Simulation summary

formula & system & functional & remark & Arrhenius E$_{a}$ of the reaction from the adsorbed state at 400 °C [eV] & log10 of the forward prefactor in s⁻¹ at 400 °C, with the adsorbed state as the initial state & log10 of the forward rate constant from the adsorbed state (s⁻¹) at 400 °C & log10 of the reactive uptake coefficient at 400 °C \\
\hline
a-SiO$_{2}$ with a surface OH coverage of 4.1 per nm² & reaction [C6H5O3P]H* + MoO2Cl2 → [C6H5O3P]MoO2Cl* + HCl at a full inhibitor layer of phenylphosphonic acid (bound by PhPO3H2 + OH* → PC6H6O3* + H2O; 3.4 per nm²), 1.45 nm² cell, gas at 10 Pa & transition-state theory on r2SCAN+rVV10 & not checked against measurements; one patch of a glass that a learned potential made; the slab has a lower form; with estimated vibrations & 1.22 & 13.2 & 4.1 & -6.1 \\